Calculated properties

compound & case & theory & remark & decadic logarithm of the rate per available site in 1/s, from the gas phase over the barrier, at 1 Torr and 100 °C & decadic logarithm of the rate per available site in 1/s, from the gas phase over the barrier, at 1 Torr and 200 °C & decadic logarithm of the rate per available site in 1/s, from the gas phase over the barrier, at 1 Torr and 300 °C & decadic logarithm of the rate per available site in 1/s, from the gas phase over the barrier, at 1 Torr and 400 °C & common logarithm of the rate constant in s⁻¹ for the adsorbed reactant to cross the barrier at 100 °C & common logarithm of the rate constant in s⁻¹ for the adsorbed reactant to cross the barrier at 200 °C \\
\hline
α-cristobalite SiO2(101) with 4.9 single silanols per nm² & reaction O-MoCl4* + Si2H6 → O-MoHCl3* + SiH2(SiH3)Cl (ligand swap with a co-reactant; following O-H* + MoCl5 → O-MoCl4* + HCl; the grafted Mo is bonded to one O of the surface), 1.63 nm² cell & transition-state theory on HSE06-D3(BJ)//r2SCAN+rVV10 with a ωB97M-V cluster correction & not checked against measurements & -4.0 & -2.9 & -2.1 & -1.6 & 1.5 & 3.5 \\